Computed values

Crystal & Symmetry & System & Theory & Remark & Result \\
\hline
amorphous In-Ga-Zn oxide (In:Ga:Zn = 1:3:6) & - & O atom (bonded to 1 In and 2 Ga at 1.84 to 2.11 Å), defect-free, quenched sample 8 & LAK on r2SCAN geometries & such values missed their lab check; a learned potential made the glass & quadrupole coupling C_Q of ¹⁷O 4.48 MHz \\
the gas-phase ligand exchange MoF6 + GeH4 → MoHF5 + GeH3F & - & - & transition-state theory with Eckart tunneling on PW6B95-D3(BJ)//ωB97X-D3(BJ) & not checked against measurements & log10 of the rate constant in cm³ molecule⁻¹ s⁻¹ (100 °C, high-pressure limit) -27.8; log10 of the rate constant in cm³ molecule⁻¹ s⁻¹ (200 °C, high-pressure limit) -24.6; log10 of the rate constant in cm³ molecule⁻¹ s⁻¹ (300 °C, high-pressure limit) -22.6; log10 of the rate constant in cm³ molecule⁻¹ s⁻¹ (400 °C, high-pressure limit) -21.1 \\
interstitial O in a TiN(001)/m-HfO2(010)/TiN(001) stack with an excess of 7.5 O per nm² & - & m-HfO2, interface 1, distance to outer electrode plane 5.5 Å, defect density 9.4×10¹³/cm² & r2SCAN & one site in one model & charge state at the electrode's Fermi level -2 e; number of Bader electrons that the electrode gains from the defect -0.72; Bader charge of the O atom -1.32 e; length of the O atom's shortest bond, to Hf 2.030 Å \\
atomic Si adsorbed on Si-terminated tetragonal MoSi2(112) precovered with 14.5 O per nm² & - & 1.24 nm² cell & optB88-vdW//rev-vdW-DF2 & the same calculation in rev-vdW-DF2 missed its lab check on clean surfaces; the surface itself rearranges; the layer rearranges into a higher form than its reference, and a lower one may exist; the layer has a lower arrangement that the search missed; may include a further rebuilding of the surface & formation energy (against SiH4(g) and H2(g)) 1.01 eV; change in adsorption energy from the clean surface (positive if weaker) 1.03 eV \\
gas-phase dissociation SbMe2(tBu) → SbMe2 + tBu & - & - & CCSD(T)//ωB97X-D3(BJ) & not checked against measurements & bond dissociation energy at 0 K 2.22 eV \\
SiO2 on Si0.5Ge0.5(001) biaxially strained to the Si lattice constant & - & O vacancy (charge 0; 4.5 Å into the amorphous SiO2 from the interface; nearest its centre are Si at 1.3 Å, Si at 1.3 Å and O at 2.2 Å) in a stack & PBEsol on HSE06 geometries & atoms' shifts narrowly missed their lab check; one small model of the interface; the alloy is an ordered stand-in & initial-state Si 2p binding-energy shift caused by the defect (one atom 3.6 Å from the defect's centre) 0.09 eV; initial-state Si 2p binding-energy shift caused by the defect (one atom 3.7 Å from the defect's centre) 0.09 eV; initial-state O 1s binding-energy shift caused by the defect (one atom 3.8 Å from the defect's centre) -0.04 eV; initial-state Si 2p binding-energy shift caused by the defect (one atom 4.0 Å from the defect's centre, the lower in value of 2 sorts there) -0.03 eV; initial-state Si 2p binding-energy shift caused by the defect (one atom 4.0 Å from the defect's centre, the higher in value of 2 sorts there) 0.10 eV; initial-state Si 2p binding-energy shift caused by the defect (one atom 4.1 Å from the defect's centre) 0.04 eV \\
pristine α-Al2O3(0001) & - & band of the rock of CH3 bonded to N (mixed with the antisymmetric deformation of CH3 bonded to N; the highest in wavenumber of 4 such; one mode per cell) at the reacting site after the step SiMe2(NMe2)2 → SiMe2(NMe2)* + NMe2*, 1.4 nm² per periodic cell & r2SCAN+rVV10 & such values missed their lab check in r2SCAN+rVV10; other bonds also changed, which the equation doesn't show; the product may have lower forms & harmonic wavenumber 1283 cm-1 \\
monoclinic HfO2 & - & F at an interstitial site, charge state -1 & PBEsol & - & on-site force constant of F (softest direction) 4.1 eV/Å²; on-site force constant of F (intermediate direction) 11.0 eV/Å²; on-site force constant of F (stiffest direction) 16.0 eV/Å² \\
amorphous ZnSnO3 & - & reaction Zn-O + NH3 → Zn-NH2 + H-O of one molecule with one Zn-O bond, at one 2.09 Å bond picked as typical, with the attacked Zn bonded to 4 O, and the leaving O to 2 Sn and 1 Zn at angles of 95° and 140° to the bond & transition-state theory on r2SCAN+rVV10 & not checked against measurements; a learned potential made the glass; other bonds change too; the search is unsure in glasses with a metal; no tunnelling or back reaction & log10 of the rate constant in s⁻¹ (once the molecule is beside the bond, 400 °C) 9.7; log10 of the rate per bond in s⁻¹ (in equilibrium with the gas at 1 bar, 400 °C) -9.7; log10 of the rate constant in s⁻¹ (once the molecule is beside the bond, 900 °C) 11.3; log10 of the rate per bond in s⁻¹ (in equilibrium with the gas at 1 bar, 900 °C) -3.6 \\
SiH(CH3)3* → Si(CH3)3* + H* on Mo(110) precovered with 7.1 CH3/nm² & - & slab cell with a surface area of 1.12 nm² & harmonic transition-state theory on RPBE//rev-vdW-DF2 & any barrier to entering the layer is left out; may be too fast, as any rise to the separated fragments isn't counted & log10 of the reaction probability per collision from the gas (300 °C, if the layer doesn't block it) -20.0 \\
zircon-type HfSiO4 & - & defect pair of a La dopant on a Hf site and an Y dopant on a Hf site, global-minimum configuration found for each charge state & HSEsol & the supercell may bias an open shell's anisotropy; not checked against measurements & slope of the formation energy with tensile biaxial strain in the (001) plane (charge +1, Fermi level at the valence band top) -474 meV/%; slope of the formation energy with tensile strain under uniaxial stress along [100] (charge +1, Fermi level at the valence band top, minimum over orientations) -247 meV/%; slope of the formation energy with tensile strain under uniaxial stress along [100] (charge +1, Fermi level at the valence band top, maximum over orientations) -200 meV/% \\
polar orthorhombic (Pca21) ZrO2 with V on 12.5% of the cation sites and N on 6.25% of the anion sites & - & 0 GPa, one Zr28V4O60N4 quasirandom supercell, lowest of the unconstrained ferroelectric switching paths found, 32 formula units & LDA & not checked against measurements; the polar phase is strongly distorted; a more distorted form of the stress-free polar phase is lower; its saddle is one of uniform reversal & switching barrier 16.8 meV per formula unit \\
cubic Y2O3 & - & Zr dopant on an Y site, on Y bonded to 6 O at 2.28 Å on average, magnetization 0 μB per cell at charge +1 and 1 μB per cell at charge 0, not the lowest-energy form at charge +1 & HISS & this method missed its lab check & transition level above valence band (+1/0) 5.73 eV; transition level below conduction band (+1/0) 0.69 eV \\
CH3O adsorbed on the Rh(111) surface precovered with 9.9 × 10^14 F atoms/cm² & - & slab cell with a surface area of 1.01 nm² & rev-vdW-DF2 & - & shortest bond from adsorbate O to surface Rh 2.06 Å; C-H bond length within the adsorbate 1.10 Å; C-O bond length within the adsorbate 1.46 Å \\
monoclinic ZrO2 & P21/c & C on O's site next to Ga on Zr's site, in its lowest form at each charge & HSE06 & not checked against measurements & relaxation volume (charge -3, Fermi level at the valence band top) 8.2 Å³; relaxation volume (charge -3, Fermi level at the conduction band bottom) 10.0 Å³; slope of the formation energy with tensile biaxial strain in the (001) plane (charge -3, Fermi level at the valence band top) -206 meV/%; slope of the formation energy with tensile strain under uniaxial stress along [100] (charge -3, Fermi level at the valence band top) -185 meV/% \\
H-terminated Si(100)-(2×1) (one H per dimer atom) & - & band of the C-C stretch of CH3 bonded to C (mixed with the rock of CH3 bonded to C; the higher in wavenumber of 2 such; one mode per cell) at the reacting site after the step Si-H* + Hf(NEtMe)4 → Si-NEtMe* + HfH(NEtMe)3, 1.2 nm² per periodic cell & PBEsol & the product may have lower forms & mean length of the stretching bonds 1.519 Å \\
amorphous oxide with a metal composition of In:Ga:Zn = 3:1:1 & - & O atom (bonded to 1 In and 2 Zn; 3.55 Å from the defect) at interstitial H (charge -1; as a hydroxyl; nearest metals Zn at 2.4 Å, Zn at 2.7 Å, In at 2.7 Å, In at 2.9 Å and In at 2.9 Å) & LAK on r2SCAN geometries & such values missed their lab check; a learned potential made the glass; metals trap two of the electrons, and in HSE06 such forms are almost never as stable as charge +1; includes a lasting rearrangement of the glass & quadrupole coupling C_Q of ¹⁷O 4.16 MHz \\
CH3CHI adsorbed on Ir(111) precovered with 4.8 I per nm² & - & 1.03 nm² cell & optB88-vdW//rev-vdW-DF2 & the same calculation in rev-vdW-DF2 missed its lab check on clean surfaces; an adsorbed state may be short-lived & formation energy (against CH4(g), HI(g) and H2(g)) 1.17 eV \\
gas-phase ligand-exchange reaction SiF4 + SiH2Cl2 → SiHF3 + SiHCl2F & - & - & transition-state theory with Eckart tunneling on r2SCAN-D4//ωB97X-D3(BJ) & not checked against measurements & log10 of the rate constant in cm³ molecule⁻¹ s⁻¹ (100 °C, high-pressure limit) -36.8; log10 of the rate constant in cm³ molecule⁻¹ s⁻¹ (200 °C, high-pressure limit) -32.0; log10 of the rate constant in cm³ molecule⁻¹ s⁻¹ (300 °C, high-pressure limit) -28.8; log10 of the rate constant in cm³ molecule⁻¹ s⁻¹ (400 °C, high-pressure limit) -26.6 \\
O vacancy with added S near the amorphous HfO2/amorphous InGaZnO4 interface & - & depth in a-HfO2 = 5.7 Å, relative to interface 1 & r2SCAN & one site in one model; one charge is only metastable; the passivant doesn't stay bonded at the defect; includes a wider rearrangement of the stack; an unsure charge correction; its depth differs with its charge; the same calculation in HSE06 missed its lab check & transition level above valence band of amorphous InGaZnO4 (+6/+5) 2.76 eV \\
Al(C2H5)Cl2 adsorbed on Al-terminated D023-ZrAl3(110) & - & - & detailed balance with unit sticking on r2SCAN+rVV10//rev-vdW-DF2 & the same calculation in rev-vdW-DF2 missed its lab check on binding energies & log10 of the desorption rate constant in s⁻¹ (200 °C) -4.2; log10 of the desorption rate constant in s⁻¹ (300 °C) -0.4; log10 of the desorption rate constant in s⁻¹ (400 °C) 2.2 \\
anatase TiO2 with 1 Bi for Ti and 1 interstitial H in 16 formula units & - & lowest arrangement found, stress-free, space group Pm, the ideal anatase cell's axes a ≤ b & r2SCAN+rVV10 & not checked against measurements; includes local shifts around the defects & mean polar displacement of Ti along a 0.001 Å; mean polar displacement of Ti along b 0.000 Å; mean polar displacement of Ti along c 0.014 Å; ionic polarization from formal charges 3.1 μC/cm² \\
PtF6* → PtF5* + F* on Si-terminated PtSi(011) (b < a < c) with 2.5 H nm⁻² preadsorbed & - & slab cell with a surface area of 1.58 nm² & harmonic transition-state theory on rev-vdW-DF2 & this method missed its lab check on clean surfaces' barriers; any barrier to entering the layer is left out; may be too fast, as any rise to the separated fragments isn't counted; further bonds break past the saddle & log10 of the reaction probability per collision from the gas (300 °C, if the layer doesn't block it) 0.0 \\
elementary step Si2Cl6(ads) → SiCl2SiCl3(ads) + Cl(ads) on PF3-precovered (1.9 nm⁻²) δ-Ni2Si(100) with Ni termination, indexed in the b < a < c setting & - & slab cell with a surface area of 1.05 nm² & r2SCAN+rVV10//rev-vdW-DF2 & the same calculation in rev-vdW-DF2 missed its lab check on clean surfaces' barriers; the clean surface's value is doubtful & energy of the transition state less that on the clean surface, both relative to the gas -0.05 eV \\
polar orthorhombic (Pca21) ZrO2 with uncompensated vacancies on 3.12% of the O sites & - & (111) film at 0% biaxial strain, Zr32O62 cell, uniform polarization reversal with the polar and spacer layers swapping roles & r2SCAN+rVV10 & not checked against measurements & switching barrier 44.2 meV per formula unit; energy of the reversed state relative to the start, with the dopants left in place 14.1 meV per formula unit; spontaneous polarization (half the charge switched along c) 55.1 μC/cm²; spontaneous polarization (normal to the film) 32.2 μC/cm² \\
(0001) surface of LaF3 & - & ligand transfer F* + AlCl(CH3)2 → Cl* + AlF(CH3)2, which hands Cl to a top La atom (originally bonded to 9 F; already with 1 Cl in place of as many F), 1.33 nm² slab cell & r2SCAN+rVV10 & other bonds change too; the saddle covers only part of the step; the saddle may be that of another motion & zero-point correction to the activation barrier (from the adsorbed state) -0.01 eV; zero-point correction to the transition-state energy (relative to the separated reactants) 0.04 eV \\
wurtzite AlN & - & defect pair of a Be dopant on an Al site and a Zr dopant on an Al site, charge +1, spin 1/2, about C1 symmetry, nucleus: N with 4 Al at 1.89 to 1.90 Å, 2.88 Å from the atom with the most spin & PBEsol on HSE06 geometries & - & isotropic ¹⁴N hyperfine coupling a 2.60 MHz; axial ¹⁴N hyperfine coupling b (A∥ = a + 2b) 3.26 MHz; quadrupole coupling eQVzz/h of ¹⁴N 0.35 MHz; net spin on the atom (in its Voronoi cell) 0.061 electrons \\
amorphous InZnO_x (In/Zn = 1/1) & - & O atom (bonded to 4 Zn; 3.71 Å from the defect) at an O vacancy with one H 4.6 Å away (charge -1; as H on metal; the missing O was bonded to 3 In and 1 Zn; the metals nearest to the vacant site are In at 1.7 Å, In at 2.3 Å, In at 2.5 Å, In at 2.5 Å and Zn at 3.5 Å) & LAK on r2SCAN geometries & such values missed their lab check; a learned potential made the glass; it may ionize in a larger cell; metals trap two of the electrons, and in HSE06 such forms are almost never as stable as charge +1; the sign means little, as η is near 1 & quadrupole coupling C_Q of ¹⁷O 2.18 MHz \\
wurtzite GaN & P63mc & As on N's site next to interstitial N, net spin 0 μB at charge +3 and 1 μB at charge +2 & DD-r2SCAN & it has rearranged away from the named sites; one charge is never the lowest (negative U); one vibration describes it poorly; from an extrapolated curve; such barriers missed their lab check, and real ones can be far lower & classical capture barrier from the configuration-coordinate curves (electron capture at charge +3) 0.00 eV; Marcus capture barrier (electron capture at charge +3) 0.00 eV; Marcus capture barrier (hole capture at charge +2) 0.00 eV \\
the reactant complex of the gas-phase protolysis Ta(NH2)2I3 + NH3 → Ta(NH2)3I2 + HI & - & singlet & PBE0-D3(BJ)//ωB97X-D3(BJ) & not checked against measurements & enthalpy at 298 K relative to the separated reactants -105.0 kJ/mol \\
β-Si3N4(0001) with 6.0 F and 6.0 NH per nm² & - & etch step (*N)2(*NH)SiF + CF4(g) → (*N)2SiF2 + *NH(CF3) (CF4 breaking the Si-N back bond (to *NH)), 1.50 nm² cell & transition-state theory on r2SCAN+rVV10 & this method missed its lab check on barriers; a structure isn't fully relaxed & log10 of the rate of crossing the barrier in s⁻¹ (from the gas at 1 Torr, per free site, 25 °C) -69.6; log10 of the rate of crossing the barrier in s⁻¹ (from the gas at 1 Torr, per free site, 250 °C) -39.1; log10 of the rate of crossing the barrier in s⁻¹ (from the gas at 1 Torr, per free site, 600 °C) -22.6; log10 of the rate constant of crossing the barrier in s⁻¹ (from the adsorbed state, 25 °C) -63.6; log10 of the rate constant of crossing the barrier in s⁻¹ (from the adsorbed state, 250 °C) -31.5; log10 of the rate constant of crossing the barrier in s⁻¹ (from the adsorbed state, 600 °C) -14.4 \\
hydroxylated α-cristobalite SiO2(101) (single silanols, 4.9 OH/nm²) & - & band of the rock of CH3 bonded to Si (mixed with the antisymmetric Si-C stretch of CH3 bonded to Si; the 3rd highest in wavenumber of 3 such; 2 modes per cell) at the reacting site before the step O-SiMe3* + AlMe2(OiPr) → O-AlMe(OiPr)* + SiMe4 (earlier: SiMe3(NMe2) binds at O-H and loses NMe2 as HNMe2), 1.6 nm² per periodic cell & rev-vdW-DF2 & such values missed their lab check in r2SCAN+rVV10 & harmonic wavenumber (intensity-weighted mean) 672 cm-1 \\